Co6Fe5Mn [Immm] | r²SCAN | spin polarisation of the current, negative for the minority spin 89 % | lowest plasma frequency of any direction 5.55 eV | highest plasma frequency of any direction 5.80 eV | resistivity times mean free path 14.3 10⁻¹⁶ Ω m² | resistivity times mean free path, along the best axis 14.0 10⁻¹⁶ Ω m² | resistivity times mean free path, along the worst axis 14.7 10⁻¹⁶ Ω m²
AgCsHfTe3 [Cmcm], elements: metals | r²SCAN | energy of the cheapest swap of two unlike atoms 0.68 eV
Lu8O11 [P1] | r²SCAN | shear modulus 69 GPa | Young's modulus 178 GPa
F6Mg2Ru [P4_2/mnm], neutral vacant Ru site (Vac_{Ru}) | r²SCAN (remark: unsure) | change of the net moment by a vacancy 0.00 μB
Mn3O18Te3Y2 [R-3c] | r2SCAN+rVV10 (remark: the magnetic order is undecided) | largest atomic moment 2.43 μB | magnetisation 0.00 T | lead of parallel spins over the best other order -3 meV per magnetic atom
KTl7U2O10 [Cm] | r²SCAN | magnetic moment 0.00 μB per atom
Cs3NaPt2Te6 [C2/m] | r2SCAN+rVV10 | bulk modulus 33 GPa
GeLa2Si [P2_1/m], (001)-oriented surface | r²SCAN (remark: on (001), with the saddle 0.72 eV below the gas) | barrier to splitting gaseous N2 in r2SCAN 0.00 eV
K2(NO2)(NO3) [P1] | derived from HSE06, and from the study of self-trapping (r2SCAN, with the carrier's self-interaction removed), with any spin-orbit correction | theoretical band gap, with any spin-orbit shift, less the depth of the self-trapped hole's level 1.55 eV
NaSiSe2 [P-1], (100) surface | r2SCAN+rVV10 (remark: may be polar) | surface energy 0.34 J/m²
B19 IrMo [Pmma], (101)-oriented surface | r²SCAN | work function 4.42 eV
B2BrCo4La3Si2 [I-4m2] | r²SCAN | volume 18.0 Å³ per atom
Cu16Gd7HfO32 [P1] | r2SCAN+U | bulk modulus 175 GPa
O4Pb3 [P2_1/c] | HSE06 with spin-orbit coupling | excess of the least direct gap over the band gap by HSE06 with spin-orbit coupling 0.00 eV | narrowing of HSE06's band gap by spin-orbit coupling 0.05 eV
C5Ca2Th2 [Pbam], (110)-oriented surface | RPBE | adsorption energy of N by RPBE -1.44 eV
TlBa4InTa2O12 [I41/a], (001) surface | r²SCAN | ionization energy 4.51 eV